{"formula": "Mn₃Cr₂V₄(0001) slab", "sg": "P3̄m1", "case": "14.9 Å thick film", "xc": "hybrid DFT (HSE06)", "calculated band gap [eV]": 0.00}
{"formula": "Cd4ZnSeTe4", "sg": "Cm", "case": "(010) surface, 8.9 Å film", "xc": "DFT (LDA)", "electron affinity [eV]": 4.20}
{"formula": "AlGa₂NP₂", "sg": "Cm", "xc": "SG4", "calculated gap between filled and empty levels [eV]": 0.000}
{"formula": "ScPt2Zn", "sg": "I-4m2", "case": "(100) surface, 5.7 Å film", "xc": "DFT (LDA)", "work function [eV]": 4.66}